Simulation summary

* scission of the Si–P linkage in Si(OH)3–PH2 (cluster representing Si:P) by the HF2⁻ anion in water, associative pathway, 3 additional explicit waters, etchant concentration 1 mol/L: LC-ωPBE-D3(BJ)/SMD//B3LYP-D4 (remark: this method missed its lab check; the change with temperature is unreliable) log10 of the per-bond transition state theory rate in s⁻¹ at 80 °C in 1 M etchant 3.3
* Ge–Ge bond rupture on OH⁻ attack in aqueous medium (germanium represented by the cluster Ge(GeH3)(OH)2–GeH3), 1 M etchant, no further explicit water, associative path: LC-ωPBE-D3(BJ)/SMD//B3LYP-D4 (remark: this method missed its lab check; the change with temperature is unreliable; with so few waters the barrier may be far off; ωB97M-V's barriers for Ge and SiGe are far above those from measured etch rates) log10 of the per-bond transition state theory rate in s⁻¹ at 80 °C in 1 M etchant 4.7